## SiSn (#156), Ge-for-Si substitution (next to 4 Si), site fraction 1/12
DFT-PBEsol results
average DOS within approximately ±0.4 eV of the Fermi level: 0.170 states/eV per atom

## (1 0 0)-oriented IrNiGe2 surface (#31), 5.4 Å thick layer
DFT-PBE results
average DOS within approximately ±0.4 eV of the Fermi level: 0.525 states/eV per atom

## (11-20)-oriented CoCu surface (#187), 8.7 Å thick layer
DFT-r2SCAN results
net magnetic moment μ: 0.93 μB/atom

## berndtite (tin disulfide) (#164), Sb-for-Sn substitution, doped at 1 in 9, biaxially strained by -1.2% in the (0001) plane
DFT (LDA) results
remark: doubtful
cell spin magnetic moment: 0.000 Bohr magnetons
maximum site-projected spin moment: 0.000 Bohr magnetons

## SnGeSe4 (#82), Al-for-Sn substitution, x_Al = 12.5%
DFT-PBE results
remark: doubtful
cell spin magnetic moment: 0.001 Bohr magnetons
maximum site-projected spin moment: 0.000 Bohr magnetons

## Fe3Ni5 (#10)
DFT-PBEsol results
remark: doubtful: it includes the strain energy of another functional's geometry
formation energy from the elements: 0.00 eV per atom

## Tl3Al3P3Sb2As (#157)
DFT-PBEsol results
D_calc: 5.667 g/cm^3
⟨dNN⟩: 2.488 angstrom
unit-cell parameter a: 7.343 angstrom
c-axis lattice parameter: 6.937 angstrom
mean bond length at the As site for 4-fold coordination: 2.528 angstrom
mean bond length at the Sb site for 4-fold coordination: 2.709 angstrom

## GeBiSbSe4 (#160)
DFT (LDA) results
volume per atom: 25.8 A^3/atom

## Hf2Ag (#139)
DFT-PBEsol results
average DOS within approximately ±0.2 eV of the Fermi level: 0.415 states/eV per atom
Fermi-surface average of vF: 4.666 10⁵ m/s

## 3R-molybdenum diselenide (#160), two-dimensional crystal, number of layers: 1
HSE06@PBE results
E_vac − E_VBM: 5.44 eV

## ScInGa2O6 (#146), Si-for-In substitution, site fraction 1/4
MACE-MPA-0 (machine-learned potential) results
substitution energy: -1.76 eV

## L12 Ni3Pt
SevenNet-0 (machine-learned potential) results
enthalpy of mixing ΔH_mix with respect to pure Fm-3m nickel and Fm-3m platinum: -44.82 meV atom⁻¹

## Mo4SSeTe6, neutral Te vacancy (site 3 of 6) in a sheet, calculated in a cell of 24 atoms
DFT-r2SCAN results
average DOS within approximately ±0.4 eV of the Fermi level: 0.336 states/eV per atom

## NiTiCl6 (R3)
DFT-PBE results
net magnetic moment μ: 0.25 μB/atom

## (11-20)-oriented MgHg2S2Se surface (#156), 8.4 Å thick layer
DFT-HSE06 results
theoretical energy band gap: 2.12 eV

## Mg5Ge (#155), Zn-for-Mg substitution (next to 3 Ge and 9 Mg), site fraction 1/20
RPBE results
remark: doubtful: it includes the strain energy of another functional's geometry
substitution energy: 0.02 eV

## MgZn4Te5 (#160)
DFT-PBEsol results
volume per atom: 28.9 A^3/atom

## nickel(II) sulfide (NiS), (001)-cut slab, thickness of about 14 Å, with substitution of the outermost S by Te
DFT-PBEsol results
⟨dNN⟩: 2.297 angstrom
distance between the outermost atomic planes: 13.56 angstrom
nearest-neighbor distance between a substituted site and the rest of the film: 2.554 angstrom

## In4Ga3AlN8 (#156)
DFT-r2SCAN results
theoretical width of the largest electronic gap close to EF: 0.304 eV
theoretical E_gap (HOMO-LUMO): 0.304 eV

## (0 1 0)-oriented In2GaAl2As5 surface (#8), 8.4 Å thick layer
DFT-PBE results
γ_surf: 0.54 J/m2

## o-hafnium oxide (#29), neutral O vacancy (4-fold site), 24-atom host supercell, Hf-rich regime
optB88-vdW results
remark: doubtful: it includes the strain energy of another functional's geometry
formation energy E_f: 0.83 eV

## Zn3In2S6 (#156), Al-for-Zn substitution (site 3 of 3), site fraction 1/9
rev-vdW-DF2 results
substitution energy: 0.36 eV

## HfIr3Rh3As4 (#38)
DFT-PBE results
volume per atom: 15.9 A^3/atom

## (1 0 0)-oriented orthorhombic magnesium germanium nitride surface (#33), 11.1 Å thick layer
PET-OMat-S (machine-learned potential) results
γ_surf: 1.59 J/m2

## InSnO3Br (#47)
DFT-PBE results
average DOS within approximately ±0.4 eV of the Fermi level: 0.174 states/eV per atom

## Hf2CSn MAX phase (#194), O-for-C substitution, site fraction 1/8
AM05 results
average DOS within approximately ±0.4 eV of the Fermi level: 0.349 states/eV per atom

## PdTeSe (#14)
DFT-PBE results
formation energy from the elements: -0.25 eV per atom

## V2HfTa2C5 (#71)
PET-OMAD-S (machine-learned potential) results
remark: without LO-TO splitting
highest-frequency Γ mode without LO–TO splitting: 697 1/cm

## (0 0 1)-oriented HfPdSi surface (#62), 11.4 Å thick layer
DFT-PBE results
vacuum work function: 3.83 eV

## (1 1 0)-oriented zinc-blende gallium bismuthide surface, 6.7 Å thick layer
DFT-PBEsol results
γ_surf: 0.43 J/m2

## ThCo2As2, (100) film, about 8 Å thick (on the ordered crystal's own axes), with Ru for the outermost Co
DFT-PBEsol results
vacuum work function: 3.96 eV

## GeSb2Te4 (R3m), sheet, 1 layer
rev-vdW-DF2 results
energy of cleavage: 0.40 J/m2